amorphous 2:1:1 indium-gallium-zinc oxide, O atom (bonded to 2 In and 2 Zn; 2.66 Å from the defect) at an O vacancy holding one H (charge +1; as H on metal; the missing O was bonded to 3 In and 1 Zn; nearest metals Zn at 1.9 Å, In at 2.2 Å, In at 2.4 Å, In at 2.6 Å and In at 3.5 Å) by LAK on r²SCAN geometries (remark: such values missed their lab check; a learned potential made the glass) => ¹⁷O NMR quadrupolar coupling parameter C_Q -1.10 MHz
amorphous InGaZnO<sub>4</sub>, O atom (bonded to 1 In, 1 Ga and 1 Zn; 3.73 Å from the defect) at interstitial H (charge +1; as a hydroxyl; nearest metals Ga at 2.4 Å, Zn at 2.4 Å, Zn at 2.5 Å, Zn at 2.8 Å and Ga at 2.9 Å) by r2SCAN meta-GGA (remark: such values missed their lab check; a learned potential made the glass) => ¹⁷O NMR quadrupolar coupling parameter C_Q -3.00 MHz, quadrupolar asymmetry 0.71
amorphous 5:1:3 indium-gallium-zinc oxide, O atom (bonded to 3 In and 1 Ga; 3.05 Å from the defect) at interstitial H (charge +1; as a hydroxyl; nearest metals Zn at 2.4 Å, In at 2.7 Å, Ga at 2.8 Å, In at 2.8 Å and Zn at 3.0 Å) by HSE06 on r²SCAN geometries (remark: such values missed their lab check; a learned potential made the glass) => ¹⁷O NMR quadrupolar coupling parameter C_Q 2.33 MHz
amorphous 3:1:2 indium-gallium-zinc oxide, O atom (bonded to 1 In, 1 Ga and 1 Zn; 3.81 Å from the defect) at interstitial H (charge -1; as H on metal; nearest metals Zn at 1.7 Å, In at 2.0 Å, Ga at 2.9 Å, Zn at 2.9 Å and Zn at 3.2 Å) by LAK on r²SCAN geometries (remark: such values missed their lab check; a learned potential made the glass; usually not the lowest form at this charge) => ¹⁷O NMR quadrupolar coupling parameter C_Q 4.19 MHz
amorphous 2:1:2 indium-gallium-zinc oxide, O atom (bonded to 2 In and 2 Zn; 3.76 Å from the defect) at interstitial H (charge +1; as a hydroxyl; nearest metals Ga at 2.3 Å, Ga at 2.5 Å, Zn at 2.7 Å, Ga at 3.3 Å and In at 3.3 Å) by HSE06 on r²SCAN geometries (remark: such values missed their lab check; a learned potential made the glass; includes a lasting rearrangement of the glass) => ¹⁷O NMR quadrupolar coupling parameter C_Q 1.89 MHz
amorphous 4:2:3 indium-gallium-zinc oxide, O atom (bonded to 2 In, 1 Ga and 1 Zn; 3.22 Å from the defect) at interstitial H (charge -1; as H on metal; nearest metals In at 1.7 Å, In at 2.4 Å, In at 3.1 Å, Zn at 3.3 Å and Zn at 3.6 Å) by LAK on r²SCAN geometries (remark: such values missed their lab check; a learned potential made the glass; usually not the lowest form at this charge) => ¹⁷O NMR quadrupolar coupling parameter C_Q -2.32 MHz
amorphous 3:1:1 indium-gallium-zinc oxide, O atom (bonded to 2 In and 1 Ga; 3.51 Å from the defect) at an O vacancy holding one H (charge +1; as H on metal; the missing O was bonded to 3 In; nearest metals In at 2.1 Å, In at 2.1 Å, In at 2.1 Å, Ga at 3.5 Å and In at 3.8 Å) by HSE06 on r²SCAN geometries (remark: such values missed their lab check; a learned potential made the glass) => ¹⁷O NMR quadrupolar coupling parameter C_Q 4.52 MHz
amorphous Ga-Zn oxide (Ga:Zn = 1:1), O atom (bonded to 3 Ga; 2.86 Å from the defect) at an O vacancy holding one H (charge +1; as H on metal; the missing O was bonded to 3 Ga; nearest metals Ga at 1.7 Å, Ga at 2.0 Å, Ga at 2.7 Å, Zn at 3.2 Å and Zn at 3.2 Å) by HSE06 on r²SCAN geometries (remark: such values missed their lab check; a learned potential made the glass) => ¹⁷O NMR quadrupolar coupling parameter C_Q 3.98 MHz